| compound | symmetry | case | functional | remark | result |
|---|---|---|---|---|---|
| wurtzite GaN | P63mc | As on N's site next to B on Ga's site, charge +1, spin 1/2, about Cs symmetry, nucleus: N with 1 B at 1.57 Å and 3 Ga at 2.01 to 2.06 Å, 2.87 Å from the atom with the most spin, mean of 3 alike | r2SCAN on HSE06 geometries | - | ¹⁴N NQCC -0.91 MHz; N↑ − N↓ in the atom's Voronoi cell 0.088 electrons |
| gaseous YCl3(NMe3) | - | name: trichloro(trimethylamine)yttrium | r2SCAN-D4//ωB97X-D3(BJ) | not checked against measurements | IE_v 9.83 eV; adiabatic IP (cation fragments into a weakly bound complex) 8.66 eV; EA_adiab 0.34 eV; VDE (anion) 0.83 eV |
| iridium monosilicide | Pnma | vanadium diffusing by the vacancy mechanism, replacing iridium, paired with an iridium vacancy, b the shortest and c the longest axis | PBEsol on r2SCAN geometries | not checked against measurements; an upper bound; activation energies built on it missed their lab check | activation energy for migration within the (011) plane 3.16 eV; upper limit on the migration energy for diffusion in all three dimensions 3.23 eV; highest transition-state energy among the impurity hops, referenced to the ground-state impurity–vacancy complex 3.06 eV |
| ordered Mg₀.₂₅Zn₀.₇₅Se | P4̄3m | Sc replacing Mg (Sc_Mg), atomically ordered alloy | DFT (r2SCAN) | - | QTAIM charge of the Sc atom with the defect in the +1 charge state 1.80 e |
| polar orthorhombic (Pca21) Hf0.5Zr0.5O2 with Sc on 6.25% of the cation sites and W on 3.12% of the cation sites | - | stress-free, one quasi-random Zr15Hf14Sc2WO64 cell, uniform polarization reversal with the polar and spacer layers swapping roles | HSE06 on r2SCAN+rVV10 geometries | another path to the same state is lower | computed energy band gap (at the transition state) 4.43 eV |
| isolated Ta adatom at the B-type step (triangular microfacet) on Co(0001) | - | - | transition-state theory on r2SCAN+rVV10 with RPBE's prefactor | this method missed its lab check on barriers | step-edge diffusion hop rate per path along the lower side of the step at 25 °C 1.9e+07 s⁻¹; step-edge diffusion hop rate per path along the lower side of the step at 100 °C 1.8e+08 s⁻¹; step-edge diffusion hop rate per path along the lower side of the step at 250 °C 2.3e+09 s⁻¹; step-edge diffusion hop rate per path along the lower side of the step at 400 °C 9.7e+09 s⁻¹ |
| gaseous Mo(NH2)2F4 | - | - | ωB97X-D3(BJ) | - | dipole moment 5.94 D |
| insertion reaction HfF₄ + SiHCl → Hf(SiHClF)F₃ in the gas phase | - | - | PBE0-D3(BJ)//ωB97X-D3(BJ) | the same calculation in ωB97M-V missed its lab check on activation energies | TS enthalpy at 298 K relative to separated reactants (singlet pathway, step 2 of 2) -89.5 kJ/mol |
| slab model of the orthorhombic Pca21 ZrO₂ (100) surface (free-standing, 6 cation layers) | - | polarization axis c, 1×2 in-plane supercell, no surface passivation, 2 Zr replaced by Dy plus 1 O vacancy per 51 Å², substitution one cation layer below the outermost | one-shot HSE06 on r2SCAN+rVV10 orbitals and geometries | not checked against measurements; the doped film is only metastable | E_sol(Dy) per Dy, bixbyite Dy₂O₃ absorbed, monoclinic ZrO₂ expelled 0.485 eV per Dy |
| Ga7AlAs8 | F-43m | Sb on Ga's site, an ordered alloy, on the 4a site with 4 As neighbours at a mean 2.46 Å, with the pure elements as reservoirs | hybrid DFT (HSE06) | not checked against measurements | defect formation enthalpy with the Fermi energy at midgap 2.46 eV; most stable charge state with the Fermi level at midgap 2 e; formation energy at the VBM for charge state +2 0.97 eV; formation energy at the VBM for charge state +1 1.82 eV; formation energy at the VBM for charge state 0 3.03 eV |
| H₂O₂ oxidation of the Si–H bond of the Si model cluster SiH(SiH₃)(OH)–H in water | - | microsolvated by 3 additional H2O, c(etchant) = 1 mol/L, oxidation in multiple steps | r2SCAN-D4/SMD//B3LYP-D4 | this method missed its lab check; in ωB97M-V/SMD it lies below a neighboring minimum, so is no barrier from that side | Gibbs energy of activation for TS1 measured from the separated reactants (Si-O formation and H transfer, 25 °C) 53.8 kJ/mol |
| Nb_4 cluster on the bare TiN(111) surface with Ti as the outermost layer | - | most stable three-dimensional or standing geometry | DFT-PBEsol | includes a change of the slab's own moment; the slab's magnetism may be an artefact | minimum intra-cluster Nb-Nb bond length 2.35 angstrom; shortest distance to a surface Ti atom 2.72 angstrom; Q_Bader of the cluster -1.02 e; total Hirshfeld spin moment of the cluster 0.0 μ_B; energy to detach the cluster from the support with its shape held frozen (positive if bound) 12.42 eV |
| α-cristobalite SiO₂(101) slab bearing 4.9 single silanols (≡Si-OH) per square nanometer of surface | - | band of the bend of OH bonded to Si (mixed with the Si-O stretch of OH bonded to Si; motion of the slab's own bonds; one mode per cell) at the reacting site before the step O-H* + Hf(MeCp)2Me(OMe) → O-Hf(MeCp)2Me* + MeOH, in-plane cell area of 1.6 nm² | r2SCAN+rVV10 | such values missed their lab check in r2SCAN+rVV10 | harmonic frequency 979 cm⁻¹ |
| gas-phase ligand exchange Ti(N(CH3)2)2Cl2 + BH3 → TiH(N(CH3)2)2Cl + BH2Cl | - | - | collision-limit rate theory on ωB97M-V//ωB97X-D3(BJ) | not checked against measurements; no saddle was found, and the real rate may be far lower | log10 k_∞ at 100 °C (upper limit, k_∞ in cm³ molecule⁻¹ s⁻¹) -20.8; log10 k_∞ at 200 °C (upper limit, k_∞ in cm³ molecule⁻¹ s⁻¹) -18.1; log10 k_∞ at 300 °C (upper limit, k_∞ in cm³ molecule⁻¹ s⁻¹) -16.4; log10 k_∞ at 400 °C (upper limit, k_∞ in cm³ molecule⁻¹ s⁻¹) -15.2 |
| zirconium carbide | Fm3̄m | under [100] uniaxial tensile stress | DFT (r2SCAN) | past the first instability in r2SCAN | lateral strain normal to both the tensile axis and [010] at 10% elongation -1.5 %; lateral strain normal to both the tensile axis and [010] at 12.5% elongation -1.8 %; lateral strain normal to both the tensile axis and [010] at 15% elongation -2.0 %; lateral strain normal to both the tensile axis and [010] at 17.5% elongation -2.3 %; lateral strain normal to both the tensile axis and [010] at 20% elongation -2.4 %; lateral strain normal to both the tensile axis and [010] at 22.5% elongation -2.6 % |
| 4H-SiC | P63mc | Al on Si's site next to vanadium (V, which isn't a vacancy) on Si's site, 4H polytype, charge 0, on the Si site with 4 C at 1.89 to 1.90 Å and the Si site with 4 C at 1.88 to 1.89 Å, atom: C with 1 V at 1.88 Å, 2 Si at 1.88 Å and 1 Al at 2.03 Å, 1.9 Å from the defect | r2SCAN ΔSCF | such values missed their lab check | carbon 1s core-electron binding energy minus its value at the same site in the defect-free lattice -0.34 eV; C 1s XPS chemical shift vs. the mean of all carbon sites in the defect-free crystal -0.32 eV; initial-state component of the carbon 1s XPS chemical shift, referenced to the same crystallographic site in the defect-free host -0.02 eV; final-state relaxation contribution to the C 1s BE shift from the perfect-lattice value at the same site -0.32 eV |
| reaction Cu(dmap)2* + H* → Cu(dmap)* + Hdmap* on Al-terminated θ-CuAl2(001) precovered with 16.4 H per nm² | - | 1.83 nm² cell, Hdmap: 1-dimethylamino-2-propanol, dmap: 1-dimethylamino-2-propoxide | r2SCAN+rVV10//rev-vdW-DF2 | the same calculation in rev-vdW-DF2 missed its lab check on clean surfaces' barriers; the surface itself rearranges; a bond is so stretched that an adsorbate may be little more than its pieces; the layer rearranges into a higher form than its reference, and a lower one may exist; an adsorbed state may be short-lived; it may split as it lands; the barrier may be far too high, as the path may not begin at the reactant's lowest pose; may include a further rebuilding of the surface | ΔE‡ from the separately adsorbed reactants 3.60 eV |
| surface reaction Co(CO)₂(NO)_ads → Co(CO)(NO)_ads + CO_ads at the Co/Si-terminated (110) surface of CoSi₂ | - | - | optB88-vdW//rev-vdW-DF2 | this method puts whole depositions too far uphill | reaction energy E_rxn, non-interacting separate adsorbates -0.43 eV |
| bare GaAs(110) | - | C atom (bonded to 3 H and N; one of 8 alike) of intact adsorbed Hf(NMe2)4, coverage 0.74 per nm² | HSE06 ΔSCF on r2SCAN+rVV10 geometries | not checked against measurements | C 1s core-level shift (CLS) vs. C bonded to 3 H and N in gas-phase TDMAH, averaged over 8 such atoms -0.18 eV |
| short-circuited Ru(0001)/ZrO₂(111)/Ru(0001) capacitor with a polar Pca2_1 film | - | 6 cation planes thick, hcp Ru strained to fit the film, abrupt single-domain model, polarization counted from cubic fluorite, with 1/2 O added for each outermost cation at its top interface, polarized away from the top interface | PBEsol on r2SCAN+rVV10 geometries | not checked against measurements; includes any change in the interface's reconstruction | uncorrected oxygen incorporation energy at the stoichiometric interface with respect to O₂ at 0 K -2.31 eV per O added |
| purple plague | Fm3̄m | Ti diffusing by the vacancy mechanism, on the Al sublattice, in a pair with one Al vacancy | PBEsol on r2SCAN geometries | the same calculation in r2SCAN missed its lab check | activation energy for diffusion with a frozen-in vacancy concentration 1.01 eV |
| amorphous oxide with a metal composition of In:Ga:Zn = 1:1:2 | - | O atom (bonded to 2 Ga and 1 Zn; 2.80 Å from the defect) at an O vacancy holding two H (charge 0; as two H on metals; the missing O was bonded to 1 Ga and 2 Zn; nearest metals Ga at 1.9 Å, Zn at 1.9 Å, Zn at 2.1 Å, Zn at 3.1 Å and Ga at 3.3 Å) | HSE06 on r2SCAN geometries | such values missed their lab check; a learned potential made the glass | ¹⁷O QCC (C_Q) 4.22 MHz |
| carbon | Fd3̄m | interstitial O at the 30° Shockley partial, Burgers vector 1/6⟨112⟩, line along ⟨110⟩, glide plane (111), core structure: glide set, with its core atoms paired along the line, one defect per 10.1 Å of line | HSE06 on r2SCAN geometries | the same calculation in r2SCAN missed its lab check in Si | defect–dislocation interaction energy, attraction counted as positive, Fermi energy 0.07 eV above the valence band edge 4.98 eV; defect–dislocation interaction energy, attraction counted as positive, Fermi energy 5.13 eV above the valence band edge 4.98 eV |
| O_N in the vicinity of the SiO₂/Si₃N₄ heterointerface | - | site in the amorphous Si₃N₄ film, 0.5 Å off interface 2, CN = 3 (Si) | hybrid DFT (HSE06) | one site in one model | M_tot (spin) for charge state +1 0.00 μ_B; O–Si bond length, the shortest bond of the O atom, in charge state +1 1.643 angstrom; atomic charge of O in the intrinsic atomic orbital basis, charge state +1 -0.89 e |